bare TiN(100) surface, reaction Zr(NMe2)4 → Zr(NMe2)3* + NMe2* (Zr(NMe2)4 = tetrakis(dimethylamido)zirconium), A = 1.16 nm², P = 10 Pa; transition-state theory on rev-vdW-DF2//r2SCAN+rVV10 (remark: this method missed its lab check on sticking probabilities; crowded by its periodic images; the product can fall back, so it assumes a further step that takes 1 s; with estimated vibrations); log10 of net reaction events per site per second at 150 °C, disregarding competing reactions: -7.8; log10 of net reaction events per site per second at 250 °C, disregarding competing reactions: -6.6; log10 of net reaction events per site per second at 350 °C, disregarding competing reactions: -5.8; log10 of net reaction events per site per second at 450 °C, disregarding competing reactions: -7.1
clean W(110) surface, reaction WOCl4 → WOCl3* + Cl* at a full inhibitor layer of butanethiol (bound by BuSH → C4H9* + S* + ½ H2; 2.7 per nm²), A = 1.48 nm², P = 10 Pa; transition-state theory on rev-vdW-DF2//r2SCAN+rVV10 (remark: not checked against measurements; an unconfirmed saddle; each molecule is taken to wait as the bound ion; the adsorbed precursor is ionized, so this holds only at about one per cell; the inhibitors move aside, over an unknown barrier; the product can fall back, so it assumes a further step that takes 1 s; the top may be a constrained point on the way into the layer; with estimated vibrations); log10 of net reaction events per site per second at 250 °C, disregarding competing reactions: 4.0; log10 of net reaction events per site per second at 400 °C, disregarding competing reactions: 1.2; log10 of net reaction events per site per second at 550 °C, disregarding competing reactions: -1.5
amorphous SiO2 with 4.1 OH per nm², reaction O-H* + AlMe2(OiPr) → O-AlMe2* + iPrOH (AlMe2(OiPr) = isopropoxodimethylaluminium) at a full inhibitor layer of bis(dimethylamino)dimethylsilane (bound by SiMe2(NMe2)2 + H* → SiC4H12N* + C2H7N; 2.1 per nm²), less one molecule per cell,, 1.45 nm² cell, gas at 10 Pa; transition-state theory on ωB97M-V//r2SCAN+rVV10 (remark: not checked against measurements; one patch of a glass that a learned potential made; the reference layer relaxed to a lower form; the slab has a lower form; with estimated vibrations); log10 of net reaction events per site per second at 150 °C, disregarding competing reactions: 2.9; log10 of net reaction events per site per second at 250 °C, disregarding competing reactions: 4.2; log10 of net reaction events per site per second at 350 °C, disregarding competing reactions: 4.0
bare Cu(111), reaction Ru(dmbd)(CO)3 → Ru(dmbd)(CO)2* + CO* (Ru(dmbd)(CO)3 = tricarbonyl(2,3-dimethylbutadiene)ruthenium) at a full inhibitor layer of acetylacetone (enol) (bound by Hacac → C5H7O2* + ½ H2; 2.7 per nm²), less one molecule per cell,, 1.48 nm² cell, gas at 10 Pa; transition-state theory on rev-vdW-DF2//r2SCAN+rVV10 (remark: not checked against measurements; from a constrained structure, not a true saddle; the inhibitors move aside, over an unknown barrier; the product can fall back, so it assumes a further step that takes 1 s; with estimated vibrations); log10 of net reaction events per site per second at 150 °C, disregarding competing reactions: -7.3; log10 of net reaction events per site per second at 250 °C, disregarding competing reactions: -9.1; log10 of net reaction events per site per second at 350 °C, disregarding competing reactions: -10.3
a-Al$_{2}$O$_{3}$ slab with 7.2 surface OH per nm², reaction O-H* + MoF6 → O-MoF5* + HF at a full inhibitor layer of acetic acid (bound by AcOH + OH* → C2H3O2* + H2O; 5.4 per nm²), less one molecule per cell,, A = 1.11 nm², P = 10 Pa; transition-state theory on r2SCAN+rVV10 (remark: not checked against measurements; one patch of a glass that a learned potential made; the reference layer relaxed to a lower form; the slab has a lower form; with estimated vibrations); log10 of net reaction events per site per second at 250 °C, disregarding competing reactions: -11.6; log10 of net reaction events per site per second at 400 °C, disregarding competing reactions: -9.2; log10 of net reaction events per site per second at 550 °C, disregarding competing reactions: -7.7
a-HfO$_{2}$ slab with 6.7 surface OH per nm², reaction [C2F3O2]* + Hf(NMe2)4 → NMe2* + [C2F3O2]Hf(NMe2)3* (Hf(NMe2)4 = tetrakis(dimethylamido)hafnium) at a full inhibitor layer of CF3COOH (bound by CF3COOH + OH* → C2O2F3* + H2O; 4.2 per nm²), less one molecule per cell,, A = 1.19 nm², P = 10 Pa; transition-state theory on rev-vdW-DF2//r2SCAN+rVV10 (remark: not checked against measurements; from a constrained structure, not a true saddle; in the adsorbed product the ligand only bridges to the surface; one patch of a glass that a learned potential made; the constraint may raise the top; the product can fall back, so it assumes a further step that takes 1 s; with estimated vibrations); log10 of net reaction events per site per second at 150 °C, disregarding competing reactions: -18.8; log10 of net reaction events per site per second at 250 °C, disregarding competing reactions: -19.2; log10 of net reaction events per site per second at 350 °C, disregarding competing reactions: -19.4
Si(100)-(2×1), with one H on each dimer atom, reaction Si-H* + HfCpCl3 → Si-HfCl3* + CpH (HfCpCl3 = trichloro(cyclopentadienyl)hafnium), 1.18 nm² cell, gas at 10 Pa; transition-state theory on rev-vdW-DF2//r2SCAN+rVV10 (remark: this method missed its lab check on sticking probabilities; the saddle may be that of another motion; with estimated vibrations); log10 of net reaction events per site per second at 150 °C, disregarding competing reactions: -20.1; log10 of net reaction events per site per second at 250 °C, disregarding competing reactions: -16.6; log10 of net reaction events per site per second at 350 °C, disregarding competing reactions: -14.2; log10 of net reaction events per site per second at 450 °C, disregarding competing reactions: -12.4
hydroxylated m-ZrO$_{2}$($\bar{1}$11) surface (4.5 bridging OH/nm²), reaction Hf(NO3)4 → Hf(NO3)3* + NO3*, A = 1.33 nm², P = 10 Pa; transition-state theory on rev-vdW-DF2//r2SCAN+rVV10 (remark: this method missed its lab check on sticking probabilities; a higher saddle may lie on the way; includes a rearrangement of the surface; the adsorbed molecule has a nearly broken bond; the product can fall back, so it assumes a further step that takes 1 s); log10 of net reaction events per site per second at 150 °C, disregarding competing reactions: -2.4; log10 of net reaction events per site per second at 250 °C, disregarding competing reactions: -1.8; log10 of net reaction events per site per second at 350 °C, disregarding competing reactions: -1.4; log10 of net reaction events per site per second at 450 °C, disregarding competing reactions: -1.2